{"compound": "(100)-oriented Hf2Nb3TiC6 surface", "space_group": "C2/m", "system": "film 14.3 angstroms in thickness", "method": "HSE", "work function Φ [eV]": 3.5}
{"compound": "(11-20)-oriented MoPd3 surface", "space_group": "R-3m", "system": "film 8.2 angstroms in thickness", "method": "HSE", "work function Φ [eV]": 4.5}
{"compound": "V2AuS4", "space_group": "Imm2", "system": "(110) surface, 6.1 Å film", "method": "r2SCAN+SOC", "work function Φ [eV]": 5.0}
{"compound": "(100)-oriented Ca2IrPdZn surface", "space_group": "Imm2", "system": "film 6.2 angstroms in thickness", "method": "GGA-PBEsol", "work function Φ [eV]": 3.6}
{"compound": "ScHf4N4", "space_group": "I4/m", "system": "(001) surface, 4.5 Å film", "method": "HSE", "work function Φ [eV]": 2.4}
{"compound": "(110)-oriented Ti2Ru3Ni2Al3 surface", "space_group": "C2/m", "system": "film 8.0 angstroms in thickness", "method": "r2SCAN+rVV10", "work function Φ [eV]": 4.5}
{"compound": "(100)-oriented SrRhSn surface", "space_group": "P4/nmm", "system": "film 11.2 angstroms in thickness", "method": "MS-PBEl", "work function Φ [eV]": 3.0}
{"compound": "(110)-oriented ZrAg2In surface", "space_group": "Fm-3m", "system": "film 7.1 angstroms in thickness", "method": "rev-vdW-DF2", "work function Φ [eV]": 4.6}
{"compound": "YRh2Sn", "space_group": "I4/mmm", "system": "(100) surface, 11.1 Å film", "method": "DFT-LDA", "work function Φ [eV]": 3.9}
{"compound": "(11-20)-oriented Co3PtNi2 surface", "space_group": "P3m1", "system": "film 7.7 angstroms in thickness", "method": "r²SCAN", "work function Φ [eV]": 4.5}
{"compound": "(100)-oriented Zr4TaC4 surface", "space_group": "I4/m", "system": "film 14.5 angstroms in thickness", "method": "HISS", "work function Φ [eV]": 3.2}
{"compound": "(101)-oriented Ta4NiP surface", "space_group": "P4/mcc", "system": "film 7.6 angstroms in thickness", "method": "GGA-PBEsol", "work function Φ [eV]": 4.3}
{"compound": "ZrPdSn", "space_group": "P63/mmc", "system": "(10-10) surface, 12.1 Å film", "method": "GGA-PBEsol", "work function Φ [eV]": 4.8}
{"compound": "(110)-oriented Nb2MoZn surface", "space_group": "P4/mmm", "system": "film 4.6 angstroms in thickness", "method": "TASK", "work function Φ [eV]": 4.4}
{"compound": "(010)-oriented Y2PdAuAl4 surface", "space_group": "Amm2", "system": "film 6.5 angstroms in thickness", "method": "WC", "work function Φ [eV]": 3.7}
{"compound": "(010)-oriented PtNi2Cu3 surface", "space_group": "Cm", "system": "film 3.9 angstroms in thickness", "method": "GGA-PBEsol", "work function Φ [eV]": 4.8}
{"compound": "(101)-oriented Zr4TiZn surface", "space_group": "P4/mmm", "system": "film 6.0 angstroms in thickness", "method": "r²SCAN", "work function Φ [eV]": 3.4}
{"compound": "manganese disilicide (MnSi2)", "system": "(001) thin film, roughly 15 Å in thickness, outermost Si sites occupied by Ge", "method": "GGA-PBEsol", "work function Φ [eV]": 4.9}
{"compound": "(001)-oriented Hf6CuZn5 surface", "space_group": "Immm", "system": "film 13.8 angstroms in thickness", "method": "r2SCAN+SOC", "work function Φ [eV]": 4.4}
{"compound": "(110)-oriented TiVAl2 surface", "space_group": "P4/mmm", "system": "film 9.6 angstroms in thickness", "method": "GGA-PBEsol", "work function Φ [eV]": 4.2}
{"compound": "(10-10)-oriented Fe7GaAl4 surface", "space_group": "P-3m1", "system": "film 3.5 angstroms in thickness", "method": "r²SCAN", "work function Φ [eV]": 4.3}
{"compound": "(11-20)-oriented Pt2Ni3Sn4 surface", "space_group": "P3m1", "system": "film 8.3 angstroms in thickness", "method": "vdW-DF3-opt2", "work function Φ [eV]": 4.8}
{"compound": "(110)-oriented Mg4La2PtAg surface", "space_group": "Amm2", "system": "film 3.9 angstroms in thickness", "method": "GGA-PBEsol", "work function Φ [eV]": 3.0}
{"compound": "(11-20)-oriented Hf3Co2NiSi3 surface", "space_group": "P3m1", "system": "film 7.9 angstroms in thickness", "method": "GGA-PBEsol", "work function Φ [eV]": 4.0}